Computed values

| crystal | space group | method | Debye temperature (elastic) [K] |
|---|---|---|---|
| orthorhombic Ti3Ge | #63 | PBEsol | 432.9 |
| Y6AuSe5 | C2/m | PBEsol | 291.9 |
| monoclinic Ba2SnSiS6 | #5 | MACE-MPA-0 (machine-learned potential) | 182.7 |
| monoclinic Hg6TeSSe4 | #8 | SOGGA | 142.7 |